Computed values

Crystal, Case, Theory, Remark, Result
"wurtzite ZnO(10-10) surface, hydroxylated to 3.0 terminal OH nm⁻² and 3.0 bridging OH nm⁻², with 3.0 H2O nm⁻²", "reaction O-H* + SiH2(NEt2)2 → O-SiH2(NEt2)* + HNEt2 (first ligand exchange), 1.34 nm² slab cell", rev-vdW-DF2//r²SCAN+rVV10, "r2SCAN+rVV10 missed its lab check on barriers; a higher saddle may lie on the way; a lower path may exist; the path ends above the lowest product, and the step's own rise may be far lower", "overall activation energy, largest rise from any state to a later one, with desorption included 0.93 eV"
LaF3 (0001) surface, "ligand transfer F* + Al(CH3)3 → CH3* + AlF(CH3)2, which hands CH3 to a top La atom (originally bonded to 9 F; already with 1 CH3 in place of as many F), lateral cell area of 1.33 nm²", rev-vdW-DF2//r²SCAN+rVV10, r2SCAN+rVV10 missed its lab check on barriers; a higher saddle may lie on the way; a lower path may exist; the ligand ends on another atom, "overall energy barrier, desorption included (largest energy rise from any state to any later state) 2.01 eV"
"hydroxylated monoclinic ZrO2(001), with 7.5 bridging OH per nm²", "reaction O-Zr(NMe2)3* + H2O → O-Zr(NMe2)2(OH)* + HNMe2 (co-reactant's ligand exchange; following O-H* + Zr(NMe2)4 → O-Zr(NMe2)3* + HNMe2; the grafted Zr is bonded to two O and one OH of the surface), 1.07 nm² cell", rev-vdW-DF2//r²SCAN+rVV10, "r2SCAN+rVV10 missed its lab check on barriers; a higher saddle may lie on the way; a lower path may exist; the barrier may be largely the molecule's release from another site; the path ends above the lowest product, and the step's own rise may be far lower", "overall activation energy (maximum energy increase from any state to any later state, including desorption) 0.87 eV"
β-Si3N4(0001) surface with 6.0 NH2/nm² and 6.0 NH/nm², "reaction N-H* + TiCp(NMe2)3 → N-Ti(C5H5)(NMe2)2* + HNMe2 (first ligand exchange), periodic cell with a 1.50 nm² cross section", HSE06-D3(BJ)//r²SCAN+rVV10 with a ωB97M-V cluster correction, r2SCAN+rVV10 missed its lab check on barriers; includes a rearrangement after desorption, "overall activation energy (maximum energy increase from any state to any later state, including desorption) 1.60 eV"
(111) surface of germanium with one H atop every top-layer Ge atom, "etch step (*Ge)SiCl3 + Cl(g) → *Ge• + SiCl4(g) (Cl• breaking the last Si-Ge back bond, from the Si side), lateral cell area of 1.25 nm²", HSE06-D3(BJ)//r²SCAN+rVV10, this method missed its lab check on barriers; its electronic state is in doubt; no saddle was found; semilocal DFT tends to lower or remove radicals' barriers, "overall energy barrier, desorption included (largest energy rise from any state to any later state) 0.43 eV"
inward diffusion of C at the Sc-terminated ScSi(010) surface, "axes c < a < b, 1.7 C atoms/nm², from its most stable site up to 2.15 Å deep to that 2.15 to 4.3 Å deep", RPBE on rescaled rev-vdW-DF2 geometries, not checked against measurements; a host atom moved far off its site, overall energy barrier without zero-point correction 1.51 eV
α-cristobalite SiO2(101) terminated by 4.9 non-geminal single silanol groups per nm², "reaction O-Zr(NEtMe)3* + NH3 → O-Zr(NH2)(NEtMe)2* + HNEtMe (co-reactant's ligand exchange; following O-H* + Zr(NEtMe)4 → O-Zr(NEtMe)3* + HNEtMe; the grafted Zr is bonded to one O and one OH of the surface), 1.63 nm² slab cell", rev-vdW-DF2//r²SCAN+rVV10, "r2SCAN+rVV10 missed its lab check on barriers; a lower path may exist; the path ends above the lowest product, and the step's own rise may be far lower", "overall activation energy, largest rise from any state to a later one, with desorption included 1.28 eV"
"fluorinated α-Al2O3(0001), with 15.3 F per nm²", "ligand transfer F* + TaCl5 → Cl* + TaFCl4, which hands Cl to a top Al atom (originally bonded to 3 O and 3 F), 1.37 nm² cell", HSE06-D3(BJ)//r²SCAN+rVV10, r2SCAN+rVV10 missed its lab check on barriers; a lower path may exist; a surface atom is also pulled from its site; the product has a lower form, "overall energy barrier, desorption included (largest energy rise from any state to any later state) 3.06 eV"
S diffusion into the Si-terminated CoSi2(111) surface, "S at 2.0 at./nm², from its strongest binding site on the surface to its strongest within 2.58 Å below it", rev-vdW-DF2, not checked against measurements; the thin clean slab is slightly more stable with its upper planes slid; a lower route may have been missed; the saddle leads to a state with a displaced host atom, overall energy barrier without zero-point correction 4.37 eV; zero-point energy (ZPE) contribution to the activation barrier 0.01 eV
"a-Ta2O5 surface, OH coverage 4.7 nm⁻²", "reaction O-H* + O-Hf(NMe2)3* → (O)2Hf(NMe2)2* + HNMe2 (later ligand exchange; following O-H* + Hf(NMe2)4 → O-Hf(NMe2)3* + HNMe2; the grafted Hf is bonded to one O and one OH of the surface), 1.27 nm² slab cell", rev-vdW-DF2//r²SCAN+rVV10, "r2SCAN+rVV10 missed its lab check on barriers; one patch of a glass that a learned potential made; the path ends above the lowest product, and the step's own rise may be far lower; the starting surface has a lower form", "overall activation energy, largest rise from any state to a later one, with desorption included 1.62 eV"
fluorinated bixbyite In2O3(111) with 3.4 F/nm², "ligand transfer F* + HBr → Br* + HF, which hands Br to a top In atom (originally bonded to 3 O and 3 F), lateral cell area of 1.78 nm²", ωB97M-V//r²SCAN+rVV10, r2SCAN+rVV10 missed its lab check on barriers; a barrierless path may exist; a more strongly bound state lies off this path; the reagent may bind far more strongly at the surface's O, "overall energy barrier, desorption included (largest energy rise from any state to any later state) 0.53 eV"
β-ZrF4(100) with one added ZrF4 unit, "ligand transfer F* + HBr → Br* + HF, which hands Br to the added Zr atom (originally bonded to 6 F), lateral cell area of 1.54 nm²", rev-vdW-DF2//r²SCAN+rVV10, r2SCAN+rVV10 missed its lab check on barriers; a more strongly bound state lies off this path, "overall energy barrier, desorption included (largest energy rise from any state to any later state) 0.71 eV"